Simulation summary

crystal  symmetry  functional  remark  offset of the lowest direct gap above the band gap computed with DD-r²SCANH [eV]
dysprosium oxysulfide  P3̄m1  DD-r²SCANH  4f levels left out  0.26
potassium orthovanadate  P2₁3  DD-r²SCANH  -  0.00
cesium gallium telluride (CsGaTe₂)  C2/c  DD-r²SCANH with spin-orbit coupling  -  0.34
orthorhombic silicon disulfide  -  DD-r²SCANH  -  0.39
Zr₄O₆(OH)₄·H₂O  C2/c  DD-r²SCANH with spin-orbit coupling  -  0.00
Ge₂HgMgP₄  I4̄  DD-r²SCANH with spin-orbit coupling  -  0.00
B₃C₃Lu  P6̄2m  DD-r²SCANH with spin-orbit coupling  -  0.56
aluminum oxyfluoride  Pnma  DD-r²SCANH  -  0.32
B₂LiMgN₄Y  P2/m  DD-r²SCANH with spin-orbit coupling  -  0.00
magnesium niobate  P3̄  DD-r²SCANH with spin-orbit coupling  -  0.18
silver beryllium aluminum oxide (AgBe₂AlO₄)  R3̄m  DD-r²SCANH with spin-orbit coupling  -  0.61
russellite bismuth tungstate  -  DD-r²SCANH with spin-orbit coupling  -  0.00
NO₂PbTa  P3₁  DD-r²SCANH with spin-orbit coupling  -  0.14
AsO₁₀Ta₃  P1  DD-r²SCANH with spin-orbit coupling  -  0.18
KSbO2  C2/c  DD-r²SCANH with spin-orbit coupling  -  0.00
CaCs₂P₂S₆  P2₁/c  DD-r²SCANH with spin-orbit coupling  -  0.14
BiF₁₃O₃Zn₇  P1̄  DD-r²SCANH with spin-orbit coupling  -  0.03
CsTaS3  Cmc21  DD-r²SCANH with spin-orbit coupling  -  0.00
calcium magnesium sulfide (Ca₄MgS₅)  I4/m  DD-r²SCANH  -  0.54
B₃Li₃O₁₂Te₂  Ia3̄d  DD-r²SCANH with spin-orbit coupling  -  0.00
B2 strontium oxide  -  DD-r²SCANH with spin-orbit coupling  -  0.03
InNbMoO7  P21/m  DD-r²SCANH with spin-orbit coupling  -  0.81
CF₆O₂Te  R3̄  DD-r²SCANH with spin-orbit coupling  -  0.03
Ga3F8  C2/c  DD-r²SCANH with spin-orbit coupling  -  0.00